Calculated properties

formula	case	functional	r(I-C) at the TS, bond broken [Å]	lower-bound estimate of the imaginary harmonic frequency at the transition state [cm-1]
bare tetragonal SrTiO3(001), SrO-ended	etch step CF3I(g) → CF3 (on 1 O and 2 Sr) + I (on 2 Sr), with the surface's Ti-O, Sr-O and Sr-O parted (CF3I breaking its C-I bond), 1.21 nm² cell	r2SCAN+rVV10	2.52	285